Simulation summary

- trigonal B4MgN3Ti4 [P-3m1]: r²SCAN formation energy -1.33 eV per atom
- CsBa2Pd2Si15 [F-43m]: r2SCANh volume 21.4 Å³ per atom
- orthorhombic distrontium silicate [Pna21], temperature: 300: Boltzmann equation in PET-MAD, on a structure that the potential relaxed and DFT didn't mean lattice thermal conductivity at 300 K by the Boltzmann equation in a learned potential 0.91 W/(m K), lattice thermal conductivity in its best direction at 300 K by the Boltzmann equation in a learned potential 1.04 W/(m K), lattice thermal conductivity in its worst direction at 300 K by the Boltzmann equation in a learned potential 0.77 W/(m K), ratio of the best direction's lattice thermal conductivity to the worst's at 300 K by the Boltzmann equation in a learned potential 1.35, mean lattice thermal conductivity with one isotope of each element at 300 K by the Boltzmann equation in a learned potential 0.91 W/(m K), mean width of the phonons, as a share of their frequency, at 300 K by the Boltzmann equation in a learned potential 4.90 %
- tetragonal AsInS4 [I-4]: r²SCAN calculated least direct gap 2.65 eV
- orthorhombic CuLuO3 [Pnma]: r2SCAN+U calculated least direct gap 1.21 eV, calculated band gap with spin-orbit coupling 1.15 eV
- rhombohedral GeMg3Te [R3m]: r2SCAN+rVV10 volume 26.5 Å³ per atom
- orthorhombic GeO8Sn3 [Immm]: r²SCAN volume 11.4 Å³ per atom
- MnTiSiO5 [C2/c], (100) surface: r2SCAN+U ionization potential 6.90 eV
- rhombohedral Be2O6SbSc [R-3], temperature: 300: r²SCAN lattice thermal conductivity in its best direction at 300 K by the Boltzmann equation in r2SCAN 21.85 W/(m K), mean lattice thermal conductivity with one isotope of each element at 300 K by the Boltzmann equation in r2SCAN 20.53 W/(m K), share of the heat-carrying phonons' scattering that is by four-phonon collisions at 300 K by the Boltzmann equation in r2SCAN 2.5 %, free path beyond which half of the heat is carried at 300 K by the Boltzmann equation in r2SCAN 90.5 nm, lattice thermal conductivity along a at 300 K by the Boltzmann equation in r2SCAN 21.85 W/(m K), lattice thermal conductivity along b at 300 K by the Boltzmann equation in r2SCAN 21.85 W/(m K)
- rhombohedral As2C3Zr5 [R-3m]: r²SCAN density 6.76 g/cm³, energy above competing phases 16 meV/atom, cohesive energy 6.81 eV/atom, states at Fermi level 0.41 per eV per atom
- Ba2SrAl6Si2O16 [C2], (11-1) surface: r²SCAN surface energy 1.27 J/m²
- NbTe3Br [C2/c], (110) surface: r2SCAN+rVV10 surface energy 0.17 J/m²
- orthorhombic CsI2In [Pnma]: r2SCAN+rVV10 volume 46.3 Å³ per atom
- rhombohedral AuBiPb3S5 [R3m]: HSE06 calculated least direct gap 1.14 eV
- monoclinic dibarium titanate [P21/c], temperature: 300: r2SCAN+U lattice thermal conductivity along c at 300 K by the Boltzmann equation in r2SCAN+U 1.09 W/(m K)
- TiNb2C3 [I4/mmm]: isotropic Eliashberg theory in r2SCAN superconducting temperature by isotropic Eliashberg theory in r2SCAN 8.0 K